Calculated properties

When the etch step *AlF + *O + HF(g) + H2O(g) → *AlF-F + *O-H + H2O(g), where F is shared with Al (HF splitting its H-F bond over AlF and O, with H2O as the proton's relay) on α-Al<sub>2</sub>O<sub>3</sub>(0001) covered by 5.1 terminal F and 5.1 bridging F atoms per nm² (at a site with one Al that starts bonded to O at 1.78, O at 1.80, O at 1.88, O at 1.92, O at 1.97 and F at 1.89 Å, 1.37 nm² cell) is calculated with r2SCAN+rVV10, the calculated gap between the highest occupied and lowest unoccupied levels of the thin slab before reaction, including surface states is 6.53 eV.
When the reaction SnCl3* → SnCl2* + Cl* (decomposition of an adsorbed fragment; the group's Cl moves to a surface Si atom that is three or more bonds from its site, and its Sn atom bonds to a surface Si atom that is three or more bonds from its site) at neighbouring atoms of two dimers in one row (Si-SnCl3 and Si-Cl) on otherwise clean Si(001)-2×1 (2.36 nm² cell) is calculated with r2SCAN+rVV10 (remark: its k-points omit Γ, so the gap may be too wide; the surface rearranged as it relaxed), the calculated gap between the highest occupied and lowest unoccupied levels of the unreacted thin slab (surface states included) is 0.56 eV and the calculated thin-slab band gap including surface states at the transition state is 0.14 eV.
When the reaction O-H* + O-Zr(C5H5)(NMe2)2* → (O)2Zr(C5H5)(NMe2)* + HNMe2 (later ligand exchange; following O-H* + ZrCp(NMe2)3 → O-Zr(C5H5)(NMe2)2* + HNMe2; the grafted Zr is bonded to two O and one OH of the surface) on hydroxylated m-HfO<sub>2</sub>(001) with 7.6 bridging OH per nm² (1.06 nm² supercell) is calculated with HSE06-D3(BJ)//r2SCAN+rVV10, the calculated gap between the highest occupied and lowest unoccupied levels of the unreacted thin slab (surface states included) is 4.64 eV, the pre-reaction HOMO level of the slab relative to E<sub>vac</sub> is -5.83 eV, the vacuum-aligned lowest empty level of the slab before the surface reaction is -1.19 eV, the calculated thin-slab band gap including surface states after the reaction and removal of any gaseous product is 4.36 eV, the position of the slab's highest filled level on the vacuum scale following the reaction and release of any volatile product is -5.97 eV and the energy of the slab's lowest unoccupied state relative to the vacuum level after reaction and removal of any gas-phase product is -1.62 eV.
We ran HSE06-D3(BJ)//r2SCAN+rVV10 on the reaction Si2H6(g) → SiH3* + SiH3* (dissociative adsorption; SiH3 goes to the In atom and SiH3 to the P atom) at two bonded surface atoms (bare In and bare P) on clean (110)-oriented InP surface (1.47 nm² supercell) (remark: its k-points omit Γ, so the gap may be too wide) and found that its calculated gap between the highest occupied and lowest unoccupied levels of the unreacted thin slab (surface states included) is 2.37 eV, its pre-reaction HOMO level of the slab relative to E<sub>vac</sub> is -5.83 eV, its vacuum-aligned lowest empty level of the slab before the surface reaction is -3.46 eV, its calculated thin-slab band gap including surface states after the reaction and removal of any gaseous product is 2.44 eV, its position of the slab's highest filled level on the vacuum scale following the reaction and release of any volatile product is -5.84 eV and its energy of the slab's lowest unoccupied state relative to the vacuum level after reaction and removal of any gas-phase product is -3.39 eV.
We ran HSE06-D3(BJ)//r2SCAN+rVV10 on the reaction O-H* + Al(acac)3 → O-Al(acac)2* + Hacac (first ligand exchange) on (101) surface of α-cristobalite SiO<sub>2</sub> with 4.9 Q³ silanols per nm² (1.63 nm² supercell) and found that its calculated gap between the highest occupied and lowest unoccupied levels of the unreacted thin slab (surface states included) is 7.75 eV, its pre-reaction HOMO level of the slab relative to E<sub>vac</sub> is -9.20 eV, its vacuum-aligned lowest empty level of the slab before the surface reaction is -1.44 eV, its calculated thin-slab band gap including surface states after the reaction and removal of any gaseous product is 4.29 eV, its position of the slab's highest filled level on the vacuum scale following the reaction and release of any volatile product is -6.41 eV and its energy of the slab's lowest unoccupied state relative to the vacuum level after reaction and removal of any gas-phase product is -2.12 eV.